Relaxed structures from a DFT study of a Ge dangling bond (backed by two Ge and one O) near the interface of Al2O3 on Ge(001)

They can include metastable forms and reference structures, such as a clean host or a free molecule. Learned potentials proposed many of the starting structures, and made any amorphous part.

A reaction's end (Al52FGe96H5O90), relaxed in r2SCAN:
244
Lattice="11.3521 0 0 0 11.3521 0 0.9681 0.4424 29.8057" pbc="T T T"
O 6.419 0.242 0.046
O 8.515 8.753 0.097
Ge 2.057 1.976 0.523
Ge 4.425 4.228 0.465
Ge 5.148 10.55 0.726
Ge 7.538 1.448 0.764
Ge 10.612 4.865 0.764
Ge 1.072 6.549 0.81
Ge 7.469 7.442 0.829
Ge 9.884 9.7 0.879
Ge 3.314 0.324 1.929
Ge 5.986 2.945 1.942
Ge 3.11 5.761 1.919
Ge 0.338 3.05 1.966
Ge 8.855 5.847 2.107
Ge 0.243 8.466 2.091
Ge 8.844 0.073 2.234
Ge 5.945 8.743 2.171
Ge 1.756 10.102 3.256
Ge 10.34 1.561 3.435
Ge 7.355 4.41 3.395
Ge 4.477 7.218 3.394
Ge 4.655 1.587 3.518
Ge 1.813 4.337 3.476
Ge 10.198 7.223 3.639
Ge 7.435 10.025 3.637
Ge 0.399 0.133 4.824
Ge 8.828 2.978 4.805
Ge 5.957 5.835 4.829
Ge 3.099 8.676 4.797
Ge 6.008 0.136 4.944
Ge 3.192 2.953 4.923
Ge 0.342 5.749 4.883
Ge 8.833 8.637 5.042
Ge 1.769 1.528 6.314
Ge 7.444 1.573 6.302
Ge 4.586 4.415 6.296
Ge 10.244 4.364 6.273
Ge 1.713 7.242 6.269
Ge 7.366 7.199 6.338
Ge 4.542 10.051 6.267
Ge 10.299 10.107 6.306
Ge 8.863 0.157 7.717
Ge 0.303 2.954 7.691
Ge 6.004 2.988 7.705
Ge 3.15 5.83 7.688
Ge 8.832 5.781 7.7
Ge 0.31 8.645 7.713
Ge 5.956 8.654 7.707
Ge 3.171 11.457 7.719
Ge 4.588 1.545 9.126
Ge 10.261 1.565 9.145
Ge 1.723 4.395 9.105
Ge 7.434 4.377 9.124
Ge 4.552 7.24 9.116
Ge 10.227 7.219 9.133
Ge 1.733 10.056 9.11
Ge 7.404 10.075 9.11
Ge 3.11 2.934 10.522
Ge 6.007 5.824 10.477
Ge 3.121 8.64 10.518
Ge 8.799 8.645 10.543
Ge 0.342 11.489 10.513
Ge 6.029 0.16 10.56
Ge 8.826 2.962 10.555
Ge 11.666 5.809 10.554
Ge 4.577 4.393 11.827
Ge 4.529 10.078 11.885
Ge 10.242 10.113 11.891
Ge 1.703 1.521 12.014
Ge 7.454 1.561 12.03
Ge 10.269 4.346 11.963
Ge 7.362 7.214 11.966
Ge 1.713 7.27 11.982
Ge 5.944 3.04 13.314
Ge 3.189 5.777 13.258
Ge 8.84 5.78 13.33
Ge 5.882 8.668 13.313
Ge 11.633 8.764 13.355
Ge 3.154 11.43 13.399
Ge 8.967 11.512 13.424
Ge 11.567 2.862 13.464
Ge 1.815 4.311 14.638
Ge 7.368 10.09 14.605
Ge 4.662 1.489 14.731
Ge 10.203 7.305 14.689
Ge 7.456 4.33 14.774
Ge 4.478 7.211 14.758
Ge 1.645 10.156 14.917
Ge 10.131 1.632 15.153
Ge 11.773 5.875 15.829
Ge 6.463 0.492 15.982
Ge 6.264 6.062 15.984
Ge 8.565 8.574 16.029
Ge 3.114 2.789 16.099
Ge 2.773 8.361 16.151
Ge 7.928 2.483 16.365
Ge 0.568 0.442 16.562
O 7.473 7.237 16.669
O 1.496 7.058 16.824
H 11.046 5.181 16.993
O 1.769 1.909 17.081
O 6.367 3.145 17.36
O 9.1 9.506 17.378
H 5.964 11.532 17.382
O 3.572 9.138 17.461
O 3.578 3.553 17.638
O 5.77 5.853 17.711
O 8.696 2.331 18.044
O 11.704 10.999 18.076
O 6.465 9.151 18.18
Al 5.237 4.229 18.386
Al 6.587 7.35 18.542
Al 1.831 3.148 18.561
Al 0.986 6.76 18.587
Al 4.774 9.179 18.681
O 1.676 5.087 18.802
Al 7.035 2.414 18.963
O 11.4 3.058 18.966
Al 8.339 9.371 18.981
O 5.761 1.279 19.197
O 1.263 8.329 19.186
O 10.742 6.209 19.32
O 8.128 7.577 19.382
Al 11.686 9.78 19.377
Al 9.856 2.218 19.521
O 5.044 7.679 19.566
O 6.594 3.953 19.718
O 4.352 4.778 19.815
O 10.051 9.164 19.83
O 4.442 10.399 19.915
Al 11.187 4.578 20.021
O 7.688 10.656 20.032
O 2.479 3.007 20.213
Al 6.006 11.299 20.206
O 8.091 1.886 20.328
Al 2.697 4.922 20.328
Al 9.775 7.434 20.32
O 10.245 0.692 20.534
O 9.751 3.74 20.662
O 1.341 10.7 20.685
Al 5.608 4.425 21.126
O 2.942 6.571 21.078
Al 3.08 10.477 21.076
O 1.044 4.962 21.275
Al 4.511 7.498 21.259
Al 8.523 11.664 21.336
Al 11.596 0.441 21.639
Al 8.386 3.123 21.584
O 5.641 6.124 21.683
O 11.154 7.378 21.715
O 8.762 6.968 21.802
Al 2.702 2.388 21.861
Al 1.382 6.611 21.923
O 3.43 0.656 22.001
O 4.545 3.299 22.048
O 3.493 8.989 21.986
O 6.253 11.539 21.975
O 6.23 8.513 22.09
O 0.941 1.898 22.307
O 7.24 4.206 22.326
Al 7.058 6.979 22.267
O 8.806 1.676 22.55
O 8.477 10.338 22.665
Al 4.892 0.607 23.045
Al 10.018 7.098 23.047
Al 6.74 9.864 23.102
O 11.24 10.883 23.137
O 2.552 3.253 23.485
O 1.704 6.701 23.586
Al 3.833 9.065 23.744
Al 4.275 3.464 23.798
O 5.088 10.379 23.838
O 7.383 6.437 23.935
Al 0.871 2.697 24.035
Al 9.731 10.245 23.964
Al 7.093 4.584 24.086
O 10.368 5.781 24.219
O 9.969 8.449 24.172
O 4.807 1.832 24.299
Al 8.851 1.839 24.258
O 4.421 7.586 24.344
O 10.276 2.898 24.419
O 5.285 4.776 24.501
Al 1.015 10.903 24.539
O 7.363 2.758 24.564
O 2.555 10.011 24.612
Al 12.114 5.921 24.721
O 7.114 9.115 24.821
O 1.287 1.227 25.026
O 9.01 11.581 24.978
O 0.853 4.236 25.182
Al 9.917 4.404 25.388
Al 4.872 6.341 25.417
Al 7.619 7.463 25.359
O 11.188 10.059 25.572
O 8.14 4.713 25.661
Al 10.688 8.245 25.935
Al 5.143 1.474 26.043
O 11.986 6.97 26.14
O 6.551 11.738 26.169
Al 7.285 3.245 26.319
Al 6.399 9.98 26.266
Al 3.209 10.135 26.335
O 3.687 0.572 26.434
O 9.017 7.613 26.409
O 6.321 6.858 26.452
Al 2.082 1.434 26.718
O 2.741 3.084 26.655
O 3.732 5.874 26.69
Al 8.378 11.681 26.71
O 5.623 3.012 26.774
O 4.837 9.544 26.853
O 8.466 2.147 26.953
Al 0.887 3.839 26.96
O 2.709 8.512 26.955
O 10.424 4.055 27.05
O 1.659 10.979 27.214
Al 2.108 6.842 27.275
O 7.931 9.964 27.26
Al 11.235 10.563 27.426
O 11.908 2.163 27.463
Al 3.444 4.346 27.592
O 10.676 8.9 27.649
O 9.965 11.745 27.565
Al 10.117 2.27 27.767
O 1.76 5.082 27.874
Al 8.945 8.665 27.924
Al 6.369 6.774 28.257
Al 3.889 8.644 28.398
H 4.87 1.035 28.62
H 5.429 1.527 28.636
O 6.336 5.134 28.886
O 7.935 7.504 28.909
O 2.519 1.379 29.031
O 2.427 7.393 28.97
O 5.095 7.585 29.017
F 5.902 10.154 29.041
Al 2.108 11.042 28.981
H 10.995 5.007 29.204
O 11.748 10.77 29.297
O 3.961 3.78 29.356
O 3.306 9.955 29.423
O 9.63 2.58 29.453

A reaction's end (Al52FGe96H5O90), relaxed in HSE06:
244
Lattice="11.3521 0 0 0 11.3521 0 0.9681 0.4424 29.8057" pbc="T T T"
O 6.439 0.14 0.002
O 8.526 8.745 0.101
Ge 2.104 1.939 0.541
Ge 4.408 4.215 0.472
Ge 5.123 10.442 0.599
Ge 7.498 1.38 0.716
Ge 10.635 4.829 0.779
Ge 1.071 6.535 0.817
Ge 7.48 7.446 0.843
Ge 9.879 9.701 0.876
Ge 3.383 0.256 1.894
Ge 5.981 2.906 1.914
Ge 3.11 5.75 1.941
Ge 0.384 3.024 1.983
Ge 8.867 5.83 2.098
Ge 0.247 8.465 2.083
Ge 8.835 0.071 2.228
Ge 5.953 8.762 2.183
Ge 1.784 10.091 3.239
Ge 10.35 1.547 3.428
Ge 7.362 4.378 3.37
Ge 4.507 7.209 3.395
Ge 4.655 1.561 3.504
Ge 1.819 4.331 3.496
Ge 10.207 7.212 3.632
Ge 7.451 10.012 3.647
Ge 0.412 0.112 4.811
Ge 8.836 2.962 4.796
Ge 5.969 5.806 4.817
Ge 3.112 8.66 4.79
Ge 6.019 0.129 4.941
Ge 3.206 2.934 4.92
Ge 0.348 5.746 4.89
Ge 8.849 8.626 5.045
Ge 1.773 1.514 6.307
Ge 7.454 1.562 6.301
Ge 4.6 4.396 6.295
Ge 10.246 4.354 6.269
Ge 1.727 7.235 6.271
Ge 7.374 7.181 6.328
Ge 4.55 10.041 6.261
Ge 10.318 10.093 6.306
Ge 8.874 0.144 7.713
Ge 0.309 2.943 7.686
Ge 6.015 2.975 7.709
Ge 3.161 5.816 7.684
Ge 8.838 5.77 7.699
Ge 0.324 8.634 7.718
Ge 5.963 8.641 7.698
Ge 3.178 11.448 7.715
Ge 4.595 1.534 9.126
Ge 10.267 1.557 9.143
Ge 1.729 4.385 9.102
Ge 7.44 4.368 9.127
Ge 4.559 7.23 9.114
Ge 10.234 7.209 9.132
Ge 1.743 10.05 9.113
Ge 7.412 10.062 9.105
Ge 3.115 2.925 10.522
Ge 6.013 5.818 10.478
Ge 3.128 8.63 10.52
Ge 8.805 8.634 10.544
Ge 0.349 11.484 10.512
Ge 8.831 2.953 10.557
Ge 11.673 5.8 10.554
Ge 6.037 11.501 10.559
Ge 4.581 4.386 11.826
Ge 4.537 10.07 11.887
Ge 10.248 10.107 11.888
Ge 1.708 1.515 12.016
Ge 7.458 1.553 12.033
Ge 10.275 4.337 11.965
Ge 7.368 7.205 11.971
Ge 1.715 7.263 11.985
Ge 5.947 3.034 13.316
Ge 3.191 5.768 13.259
Ge 8.848 5.772 13.335
Ge 5.887 8.659 13.317
Ge 11.637 8.762 13.359
Ge 3.16 11.424 13.398
Ge 8.976 11.507 13.423
Ge 11.568 2.852 13.467
Ge 1.81 4.309 14.641
Ge 7.373 10.09 14.602
Ge 4.656 1.493 14.733
Ge 10.2 7.309 14.695
Ge 7.456 4.328 14.78
Ge 4.479 7.204 14.758
Ge 1.654 10.153 14.918
Ge 10.132 1.623 15.155
Ge 11.781 5.888 15.834
Ge 6.466 0.498 15.973
Ge 6.264 6.061 15.994
Ge 8.558 8.576 16.04
Ge 3.102 2.786 16.107
Ge 2.781 8.358 16.156
Ge 7.924 2.486 16.369
Ge 0.573 0.436 16.557
O 7.457 7.25 16.672
O 1.51 7.061 16.823
H 11.057 5.207 17.011
O 1.762 1.906 17.08
O 6.357 3.142 17.368
O 9.09 9.498 17.39
H 5.974 11.511 17.368
O 3.587 9.132 17.458
O 3.565 3.549 17.642
O 5.78 5.849 17.717
O 8.688 2.342 18.042
O 11.7 10.988 18.064
O 6.47 9.158 18.201
Al 5.235 4.226 18.39
Al 6.589 7.355 18.541
Al 1.826 3.148 18.564
Al 0.977 6.757 18.584
Al 4.777 9.185 18.683
O 1.665 5.088 18.803
Al 7.024 2.405 18.961
O 11.394 3.061 18.966
Al 8.334 9.369 18.992
O 5.768 1.259 19.204
O 1.244 8.326 19.177
O 10.736 6.209 19.324
O 8.125 7.576 19.389
Al 11.678 9.779 19.368
Al 9.846 2.23 19.519
O 5.042 7.681 19.559
O 6.576 3.937 19.728
O 4.345 4.788 19.81
O 10.047 9.164 19.837
O 4.438 10.396 19.921
Al 11.185 4.579 20.016
O 7.688 10.655 20.051
O 2.474 3.01 20.213
Al 6.005 11.29 20.221
O 8.09 1.884 20.323
Al 2.69 4.92 20.324
Al 9.771 7.435 20.325
O 10.247 0.703 20.532
O 9.741 3.744 20.653
O 1.342 10.7 20.678
Al 5.594 4.435 21.124
O 2.928 6.572 21.073
Al 3.078 10.481 21.077
Al 4.499 7.496 21.242
Al 8.542 0.319 21.328
O 1.04 4.957 21.272
Al 11.601 0.444 21.628
Al 8.371 3.131 21.571
O 5.63 6.135 21.681
O 11.142 7.366 21.72
O 8.751 6.985 21.813
Al 2.699 2.395 21.865
Al 1.371 6.6 21.92
O 3.419 0.655 22.014
O 4.52 3.326 22.044
O 3.486 8.987 21.984
O 6.212 11.504 21.999
O 6.21 8.516 22.098
O 0.937 1.902 22.298
O 7.235 4.227 22.313
Al 7.046 6.989 22.269
O 8.791 1.686 22.541
O 8.464 10.35 22.66
Al 4.865 0.598 23.078
Al 10.008 7.109 23.053
Al 6.718 9.883 23.082
O 11.235 10.875 23.117
O 2.546 3.242 23.493
O 1.694 6.693 23.58
Al 3.809 9.055 23.738
Al 4.272 3.468 23.794
O 7.365 6.451 23.94
Al 9.723 10.255 23.943
O 5.061 10.367 23.875
Al 0.854 2.706 24.02
Al 7.087 4.598 24.074
Al 8.847 1.855 24.25
O 10.358 5.808 24.243
O 9.962 8.464 24.171
O 4.829 1.855 24.292
O 10.266 2.923 24.398
O 4.408 7.614 24.405
O 7.367 2.79 24.537
O 5.278 4.791 24.492
Al 0.999 10.897 24.521
O 2.524 9.982 24.611
Al 12.104 5.937 24.729
O 7.095 9.119 24.812
O 1.234 1.224 24.997
O 9.026 11.591 24.958
O 0.844 4.249 25.175
Al 9.905 4.41 25.387
Al 4.876 6.338 25.428
Al 7.607 7.473 25.362
O 11.189 10.063 25.57
O 8.126 4.73 25.658
Al 10.678 8.262 25.934
O 6.569 0.41 26.053
Al 5.124 1.487 26.067
O 12.014 7.009 26.139
Al 6.393 10.016 26.208
O 3.609 0.596 26.263
Al 7.269 3.252 26.29
Al 3.19 10.163 26.326
O 9.001 7.648 26.407
O 6.301 6.911 26.467
Al 2.045 1.438 26.658
O 2.721 3.079 26.653
O 3.755 5.855 26.708
Al 8.368 11.695 26.677
O 5.61 3.038 26.756
O 8.466 2.157 26.897
O 2.847 8.492 26.927
Al 0.884 3.842 26.95
O 10.42 4.064 27.045
O 4.866 9.85 27.07
O 1.662 10.97 27.216
Al 2.149 6.826 27.256
O 7.869 9.991 27.279
O 11.884 2.158 27.422
Al 11.22 10.579 27.419
O 9.943 11.748 27.542
Al 3.455 4.317 27.594
O 10.652 8.922 27.64
Al 10.098 2.273 27.746
O 1.771 5.084 27.856
Al 8.923 8.693 27.927
H 4.991 11.155 27.894
F 5.127 0.702 28.278
Al 6.354 6.834 28.276
Al 3.796 8.634 28.478
O 6.261 5.204 28.893
O 7.934 7.525 28.919
O 2.437 7.389 28.962
O 5.151 7.753 29.029
Al 2.073 11.08 28.991
O 2.457 1.406 29.057
H 11.03 4.968 29.214
H 5.815 9.97 29.246
O 11.72 10.778 29.284
O 9.578 2.553 29.42
O 3.968 3.755 29.361
O 3.251 9.975 29.451

A reaction's end (Al52FGe96H5O90), relaxed in HSE06:
244
Lattice="11.3521 0 0 0 11.3521 0 0.9681 0.4424 29.8057" pbc="T T T"
O 6.456 0.157 0.139
O 8.518 8.762 0.073
Ge 4.365 4.241 0.497
Ge 1.992 2.008 0.571
Ge 4.896 10.792 0.579
Ge 7.518 1.456 0.742
Ge 10.554 4.932 0.766
Ge 1.061 6.571 0.82
Ge 7.413 7.509 0.806
Ge 9.867 9.724 0.86
Ge 5.96 2.963 1.931
Ge 0.262 3.101 1.966
Ge 3.057 5.76 1.976
Ge 5.742 8.836 1.981
Ge 3.236 0.454 2.063
Ge 8.797 5.922 2.111
Ge 0.221 8.5 2.086
Ge 8.822 0.103 2.222
Ge 1.714 10.141 3.283
Ge 10.301 1.589 3.443
Ge 7.325 4.441 3.384
Ge 4.449 7.267 3.366
Ge 1.741 4.351 3.501
Ge 7.306 10.047 3.519
Ge 4.642 1.681 3.585
Ge 10.165 7.267 3.638
Ge 0.354 0.164 4.84
Ge 8.789 3.007 4.804
Ge 5.922 5.875 4.809
Ge 3.07 8.703 4.795
Ge 5.98 0.162 4.936
Ge 0.294 5.789 4.896
Ge 3.146 3.013 4.966
Ge 8.742 8.694 4.973
Ge 1.733 1.553 6.329
Ge 7.408 1.6 6.301
Ge 10.204 4.391 6.277
Ge 4.55 4.478 6.309
Ge 7.334 7.235 6.317
Ge 1.678 7.278 6.27
Ge 4.511 10.081 6.263
Ge 10.222 10.138 6.28
Ge 3.141 0.129 7.723
Ge 8.823 0.189 7.722
Ge 0.268 2.984 7.697
Ge 5.964 3.021 7.698
Ge 8.794 5.815 7.693
Ge 3.112 5.877 7.703
Ge 0.252 8.678 7.692
Ge 5.926 8.682 7.7
Ge 4.558 1.571 9.127
Ge 10.23 1.59 9.147
Ge 1.694 4.422 9.11
Ge 7.4 4.404 9.118
Ge 10.196 7.243 9.13
Ge 4.525 7.276 9.123
Ge 1.69 10.079 9.099
Ge 7.374 10.097 9.111
Ge 11.666 0.162 10.512
Ge 3.081 2.956 10.525
Ge 5.977 5.849 10.476
Ge 3.083 8.667 10.517
Ge 8.771 8.665 10.546
Ge 6.002 0.183 10.561
Ge 8.794 2.987 10.553
Ge 11.638 5.834 10.556
Ge 4.554 4.412 11.827
Ge 4.501 10.098 11.884
Ge 10.223 10.13 11.891
Ge 1.678 1.539 12.017
Ge 7.432 1.578 12.032
Ge 10.245 4.363 11.964
Ge 7.34 7.229 11.969
Ge 1.688 7.288 11.987
Ge 5.926 3.059 13.313
Ge 3.165 5.788 13.261
Ge 8.819 5.793 13.334
Ge 5.856 8.68 13.311
Ge 11.615 8.784 13.361
Ge 3.134 11.448 13.4
Ge 8.948 11.526 13.424
Ge 11.542 2.875 13.467
Ge 1.793 4.32 14.643
Ge 7.35 10.099 14.601
Ge 4.647 1.508 14.725
Ge 10.185 7.32 14.689
Ge 7.446 4.331 14.779
Ge 4.468 7.212 14.759
Ge 1.647 10.16 14.922
Ge 10.126 1.626 15.159
Ge 11.765 5.898 15.834
Ge 6.451 0.508 15.973
Ge 6.257 6.062 15.992
Ge 8.545 8.581 16.03
Ge 3.1 2.794 16.102
Ge 2.777 8.361 16.161
Ge 7.934 2.481 16.369
Ge 0.576 0.437 16.562
O 7.456 7.246 16.664
O 1.505 7.063 16.819
H 11.042 5.221 17.013
O 1.768 1.903 17.077
O 6.376 3.132 17.369
O 9.095 9.498 17.376
H 5.946 11.527 17.365
O 3.594 9.122 17.465
O 3.58 3.538 17.64
O 5.787 5.839 17.717
O 8.708 2.331 18.042
O 11.716 10.98 18.067
O 6.48 9.145 18.198
Al 5.255 4.212 18.394
Al 6.603 7.343 18.543
Al 1.847 3.137 18.568
Al 0.995 6.743 18.584
Al 4.789 9.165 18.687
O 1.692 5.077 18.798
Al 7.051 2.392 18.964
O 11.416 3.049 18.968
Al 8.358 9.354 18.983
O 5.795 1.243 19.2
O 1.267 8.31 19.178
O 10.754 6.19 19.319
O 8.147 7.562 19.379
Al 11.704 9.766 19.369
Al 9.871 2.212 19.523
O 5.062 7.664 19.565
O 6.601 3.924 19.724
O 4.367 4.756 19.821
O 10.071 9.146 19.822
O 4.463 10.379 19.924
Al 11.203 4.564 20.02
O 7.717 10.638 20.038
O 2.496 2.995 20.218
Al 6.034 11.27 20.212
O 8.119 1.866 20.323
Al 2.711 4.908 20.323
Al 9.793 7.419 20.317
O 10.28 0.684 20.535
O 9.767 3.724 20.661
O 1.372 10.679 20.679
Al 5.622 4.402 21.129
O 2.958 6.557 21.071
Al 3.107 10.455 21.086
O 1.064 4.948 21.266
Al 4.533 7.476 21.255
Al 8.566 11.647 21.325
Al 11.635 0.423 21.635
Al 8.404 3.101 21.582
O 5.655 6.102 21.684
O 11.168 7.353 21.703
O 8.78 6.957 21.805
Al 2.739 2.369 21.865
Al 1.398 6.593 21.91
O 3.458 0.629 22.013
O 3.522 8.967 21.998
O 6.263 11.487 21.986
O 4.57 3.273 22.054
O 6.245 8.479 22.088
O 0.98 1.874 22.308
O 7.261 4.194 22.314
Al 7.077 6.949 22.267
O 8.828 1.654 22.543
O 8.509 10.312 22.641
Al 10.045 7.075 23.041
Al 4.913 0.568 23.065
Al 6.767 9.84 23.075
O 11.29 10.855 23.131
O 2.589 3.218 23.493
O 1.709 6.678 23.571
Al 4.311 3.42 23.805
Al 3.864 9.031 23.755
O 7.4 6.404 23.932
Al 9.771 10.217 23.922
O 5.123 10.34 23.859
Al 0.905 2.668 24.031
Al 7.115 4.556 24.077
O 10.389 5.76 24.217
O 10.02 8.434 24.156
O 4.846 1.796 24.311
Al 8.888 1.817 24.253
O 10.313 2.877 24.397
O 4.431 7.555 24.378
O 7.392 2.738 24.524
O 5.309 4.74 24.516
Al 1.056 10.876 24.541
O 2.597 9.986 24.626
Al 12.133 5.896 24.712
O 7.146 9.07 24.788
O 9.07 11.542 24.939
O 1.317 1.201 25.025
O 0.885 4.212 25.17
Al 9.939 4.371 25.372
Al 4.896 6.303 25.433
Al 7.645 7.428 25.351
O 8.163 4.676 25.647
O 11.248 10.029 25.58
Al 10.731 8.231 25.915
Al 5.189 1.426 26.068
O 12.027 6.957 26.122
O 6.607 11.697 26.113
Al 6.417 9.949 26.201
Al 7.322 3.191 26.28
Al 3.255 10.127 26.349
O 3.708 0.561 26.418
O 9.057 7.586 26.378
O 6.346 6.841 26.455
Al 2.11 1.412 26.712
O 2.756 3.069 26.69
O 3.763 5.854 26.725
Al 8.432 11.63 26.653
O 8.542 2.097 26.838
O 5.696 2.935 26.799
Al 0.902 3.812 26.946
O 4.884 9.556 26.896
O 10.447 4.027 27.03
O 2.741 8.496 26.97
O 7.964 9.923 27.208
O 1.712 10.961 27.238
Al 2.131 6.819 27.267
O 11.926 2.135 27.449
Al 11.282 10.533 27.433
Al 3.422 4.341 27.634
O 10.711 8.867 27.637
O 9.993 11.7 27.556
Al 10.137 2.233 27.736
O 1.748 5.075 27.86
Al 8.985 8.625 27.891
Al 6.386 6.785 28.258
Al 3.862 8.596 28.421
F 5.181 11.694 28.842
O 6.235 5.175 28.909
O 7.983 7.467 28.884
H 6.767 9.937 28.861
O 2.526 7.308 28.976
O 5.22 7.74 29.038
Al 2.161 11.026 29.008
O 2.495 1.367 29.113
H 6.26 9.419 29.075
H 10.972 5.051 29.194
O 11.786 10.731 29.291
O 9.566 2.574 29.385
O 3.921 3.78 29.395
O 3.321 9.893 29.474
